{"formula": "Zn in bcc Mo at the Σ = 3 symmetric tilt boundary, GB plane (112), rotation axis [1-10]", "case": "solute coverage of one atom per 0.73 nm²", "xc": "r2SCAN", "remark": "not checked against measurements", "energy change on moving the solute from a substitutional site in bulk Mo to its most stable site on either fracture surface [eV]": -1.20}